DFT results

- initially bare Cu(100), after adsorbing 7.9 Cl per nm², reaction 1/2 Cl2(g) → Cl(surface), 1.01 nm² cell: RPBE//r2SCAN+rVV10 (remark: r2SCAN+rVV10 missed its lab check) avg. reaction energy, zero to current coverage -1.54 eV, average ΔE of reaction over the coverage range from 3.9 per nm² to the present coverage -1.42 eV
- stack of two identically oriented MoSe2 monolayers with an interlayer registry halfway between AbA BcB and AbA CaC, under a vertical pressure of 0.5 GPa, sites lettered from the bottom, anions in capitals: rev-vdW-DF2 (remark: not checked against measurements; sensitive to the choice of valence shells) generalized stacking fault energy (enthalpy) relative to AbA BcB 20.86 meV per unit cell, distance from the top atomic plane of the lower layer to the bottom atomic plane of the upper layer 3.207 Å
- regular network O atom close to the interface in model 2 of amorphous SiO2 on amorphous InGaZnO4, 0.5 Å into the amorphous InGaZnO4 from interface 2, total charge +1, reaction: O-H → H on another O, sought towards the channel's middle: r²SCAN (remark: one path at one site in one model; not checked against measurements) activation barrier in the forward direction 0.08 eV, Ea,rev 0.15 eV, reaction energy -0.07 eV
- amorphous 10:1:1 indium-gallium-zinc oxide, O atom (bonded to 4 In; 2.80 Å from the defect) at an O vacancy (charge 0; the missing O was bonded to 3 In; nearest metals In at 1.5 Å, In at 1.9 Å, In at 2.6 Å, In at 3.0 Å and In at 3.5 Å): r²SCAN (remark: not checked against measurements; a learned potential made the glass; with the core hole its sign may differ) initial-state contribution to the O 1s binding energy shift from the average over O atoms in the defect-free film 0.14 eV, initial-state chemical shift of the O 1s XPS binding energy from the same atom's defect-free value 0.23 eV
- atomic F adsorbed on TiN(111), with a full layer of NH in the places of the next N, coverage 1.08 per nm²: RPBE (remark: not checked against measurements; an idealized termination; a bond of the surface opens) adsorption energy (negative if bound) -4.34 eV, ΔE_ads relative to ½ F2(g) -3.35 eV
- amorphous SiO2 with 4.1 OH per 100 Å² of surface, reaction O-H* + Ta(NtBu)(NMe2)3 → O-Ta(NtBu)(NMe2)2* + HNMe2 (Ta(NtBu)(NMe2)3 = (tert-butylimido)tris(dimethylamido)tantalum), 1.45 nm² cell, gas at 10 Pa: transition-state theory on ωB97M-V//r2SCAN+rVV10 (remark: not checked against measurements; one patch of a glass that a learned potential made; the slab has a lower form) Arrhenius activation energy for product desorption into the gas phase at 250 °C 0.67 eV, log10 of the desorption rate constant of the gaseous product in s⁻¹ at 250 °C 11.8
- cobalt ad-atom on a free-standing single sheet of hexagonal BN: rev-vdW-DF2 stable defect charge q (EF = midgap) 0.00 e
- ZrAuGa (space group P-6m2): r²SCAN lattice parameter along the a axis 4.344 Å, c 6.795 Å